[r2SCAN+rVV10] rhombohedral CuNa2Rb3Sb2 in R-3m, rhombohedral: volume = 32.4 Å³ per atom
[r2SCAN meta-GGA] MoSn15Ge16Si32 in P-4, (201) surface (remark: may be polar): surface energy = 1.22 J/m²